{"compound": "Sc2HfO5", "space_group": "#63", "method": "PBEsol", "hole effective mass (harmonic mean over directions) [mₑ]": 1.530}
{"compound": "TiSnPtS4Se2", "space_group": "#8", "method": "MS-PBEl", "remark": "doubtful", "hole effective mass (harmonic mean over directions) [mₑ]": 0.550}
{"compound": "SrCaZnAs2", "space_group": "Cmc21", "method": "PBEsol", "hole effective mass (harmonic mean over directions) [mₑ]": 0.231, "Voigt–Reuss–Hill shear modulus [GPa]": 31.44, "polycrystalline Young's modulus (Hill) [GPa]": 77.64, "Voigt-Reuss-Hill Poisson ratio ν_VRH": 0.235, "polycrystalline longitudinal sound velocity [km s⁻¹]": 4.399}
{"compound": "CsK4CuBi2", "space_group": "#166", "method": "PBEsol", "hole effective mass (harmonic mean over directions) [mₑ]": 0.572, "C11 [GPa]": 29.65, "C12 [GPa]": 10.72, "C13 [GPa]": 5.41, "C33 [GPa]": 32.99, "C44 [GPa]": -0.43}